Compound, Space group, Method, Remark, Bulk modulus [GPa]
tetragonal Y3CuNi2 intermetallic, No. 123, PBEsol, -, 88
tetragonal Ba3Li2Zn intermetallic, No. 123, HSE06, -, 12
tetragonal Sc2NbGaC (scandium niobium gallium carbide), No. 123, HISS, -, 143
trigonal CsLiGeF6, No. 149, PET-MAD-S 1.6 (machine-learned potential), -, 29
rhombohedral KO3At, No. 161, PBEsol, -, 49
monoclinic RbNaGe2H6, No. 6, PET-OMat-S (machine-learned potential), doubtful: it relaxed to a cell whose proportions differ from the given one's by over 8%, 9
tetragonal YTi2InC (yttrium titanium indium carbide), No. 123, HSE06, -, 127
Zr6AlSn, P4/mmm, PBEsol, -, 108